{"compound": "transition state of the gas-phase protolysis Pt(CH3)2CpCl + HCl → Pt(CH3)CpCl2 + CH4", "system": "step 2 of 2 on the singlet surface", "method": "ωB97X-D3(BJ)", "imaginary-mode wavenumber (magnitude) [cm⁻¹]": 130, "Pt–H distance for the extra bond between the two reactants [Å]": 2.11, "MBO(Pt–H) for the additional bond between reactants 1 and 2": 0.15, "net Hirshfeld charge on the first reactant moiety [e]": 0.58}
{"compound": "transition state at which Si₂H₆ silylates Nb(N(CH₃)₂)5 in the gas phase, yielding Nb(N(CH₃)₂)4(SiH₃) + SiH₃N(CH₃)₂", "system": "on the singlet potential energy surface", "method": "ωB97X-D3(BJ)", "imaginary-mode wavenumber (magnitude) [cm⁻¹]": 211, "Nb–H distance for the extra bond between the two reactants [Å]": 2.52, "MBO(Nb–H) for the additional bond between reactants 1 and 2": 0.16, "Nb–Si distance for the extra bond between the two reactants [Å]": 3.20, "MBO(Nb–Si) for the additional bond between reactants 1 and 2": 0.15, "net Hirshfeld charge on the first reactant moiety [e]": 0.32}
{"compound": "transition state (TS) of RuF₅ + SiH₃N(CH₃)₂ → Ru(N(CH₃)₂)F₄ + SiH₃F, a gas-phase ligand exchange", "system": "quartet path", "method": "ωB97X-D3(BJ)", "imaginary-mode wavenumber (magnitude) [cm⁻¹]": 138, "net Hirshfeld charge on the first reactant moiety [e]": -0.12, "net unpaired spin population on the atoms from the first reactant": 2.96}
{"compound": "transition state of the gas-phase protolysis Pt(MeCp)(CH3)3 + CH3CH2OH → Pt(CH3CH2O)(MeCp)(CH3)2 + CH4", "system": "on the singlet potential energy surface", "method": "ωB97X-D3(BJ)", "imaginary-mode wavenumber (magnitude) [cm⁻¹]": 1334, "net Hirshfeld charge on the first reactant moiety [e]": 0.18}
{"compound": "transition state of the gas-phase silylation Ni(tmeda)Cl2 + SiHCl3 → Ni(SiCl3)(tmeda)Cl + HCl", "system": "triplet path; tmeda: tetramethylethylenediamine", "method": "ωB97X-V", "imaginary-mode wavenumber (magnitude) [cm⁻¹]": 252, "Ni–H distance for the extra bond between the two reactants [Å]": 1.90, "MBO(Ni–H) for the additional bond between reactants 1 and 2": 0.14, "net Hirshfeld charge on the first reactant moiety [e]": 0.20, "net unpaired spin population on the atoms from the first reactant": 1.88}
{"compound": "transition state of the gas-phase silylation Ir(acac)(cod) + SiHCl3 → Ir(SiCl3)(cod) + Hacac", "system": "singlet path, step 1 of 2; Hacac: acetylacetone (enol), acac: acetylacetonate, cod: 1,5-cyclooctadiene", "method": "ωB97X-D3(BJ)", "imaginary-mode wavenumber (magnitude) [cm⁻¹]": 99, "Ir–H distance for the extra bond between the two reactants [Å]": 1.97, "MBO(Ir–H) for the additional bond between reactants 1 and 2": 0.15, "net Hirshfeld charge on the first reactant moiety [e]": -0.01}
{"compound": "activated complex through which Si(CH₃)₃(OCH₃) and Al(CH₃)₃ exchange ligands in the gas phase to form Si(CH₃)₄ and Al(CH₃O)(CH₃)₂", "system": "on the singlet potential energy surface", "method": "ωB97X-D3(BJ)", "imaginary-mode wavenumber (magnitude) [cm⁻¹]": 225, "net Hirshfeld charge on the first reactant moiety [e]": 0.04}
{"compound": "TS of the protolysis GaH(C₂H₅)₂(g) + H₂(g) → GaH₂(C₂H₅)(g) + C₂H₆(g)", "system": "on the singlet potential energy surface", "method": "ωB97X-D3(BJ)", "imaginary-mode wavenumber (magnitude) [cm⁻¹]": 1482, "Ga–H distance for the extra bond between the two reactants [Å]": 1.68, "MBO(Ga–H) for the additional bond between reactants 1 and 2": 0.31, "net Hirshfeld charge on the first reactant moiety [e]": 0.02}